We ran r2SCAN on Ga₂Rh₄NiMg (space group P4/mmm) and found that its logarithmic derivative of the magnetic moment with respect to volume is 0.85 and its bulk modulus is 195 GPa.

We ran r2SCAN on ThCr2Si2-type BaCo2As2 (space group I4/mmm) and found that its logarithmic derivative of the magnetic moment with respect to volume is 2.56 and its bulk modulus is 70.4 GPa.

When Rh₃MnLa₂P₄ (space group P4̄m2) is calculated with r2SCAN, the logarithmic derivative of the magnetic moment with respect to volume is 0.70 and the bulk modulus is 135 GPa.

When Sn₂Ba₈Sb (space group C2/m) is calculated with r2SCAN, the logarithmic derivative of the magnetic moment with respect to volume is 0.62 and the bulk modulus is 16.0 GPa.

We ran r2SCAN on Sr₃BO₅ (space group I4/mcm) and found that its logarithmic derivative of the magnetic moment with respect to volume is 0.17 and its bulk modulus is 99.2 GPa.

When MnPt2Sn4 (space group R-3m) is calculated with r2SCAN, the logarithmic derivative of the magnetic moment with respect to volume is 0.57 and the bulk modulus is 94.5 GPa.

We ran r2SCAN+U on WFe₂O₆ (space group Pbcn) and found that its logarithmic derivative of the magnetic moment with respect to volume is 0.08 and its bulk modulus is 206 GPa.

When quadruple perovskite Mn₄Cu₃PrO₁₂ is calculated with r2SCAN+U (remark: 4f moments left out), the logarithmic derivative of the magnetic moment with respect to volume is 0.78 and the bulk modulus is 213 GPa.

We ran r2SCAN on Ni₅Co₂ (space group C2/c) and found that its logarithmic derivative of the magnetic moment with respect to volume is 0.52 and its bulk modulus is 222 GPa.

When Mn₄Ta₃Ti (space group P4/mmm) is calculated with r2SCAN, the logarithmic derivative of the magnetic moment with respect to volume is 10.5 and the bulk modulus is 230 GPa.

When PtBiCa₂O₆ (space group P2₁/c) is calculated with r2SCAN, the logarithmic derivative of the magnetic moment with respect to volume is 0.18 and the bulk modulus is 140 GPa.

When ScIr2Al2 (space group P4/mbm) is calculated with r2SCAN, the logarithmic derivative of the magnetic moment with respect to volume is 0.69 and the bulk modulus is 187 GPa.

We ran r2SCAN on Ru₅V₄Ti (space group P4/mmm) and found that its logarithmic derivative of the magnetic moment with respect to volume is 3.89 and its bulk modulus is 243 GPa.

We ran r2SCAN on CuFeMg₄La₂ (space group Amm2) and found that its logarithmic derivative of the magnetic moment with respect to volume is 1.05 and its bulk modulus is 45.9 GPa.

When NbFeSr₂O₆ (space group P2₁/c) is calculated with r2SCAN+U, the logarithmic derivative of the magnetic moment with respect to volume is 0.04 and the bulk modulus is 171 GPa.

We ran r2SCAN on Al₁₀Mn₃ (space group P6₃/mmc) and found that its logarithmic derivative of the magnetic moment with respect to volume is 1.70 and its bulk modulus is 101 GPa.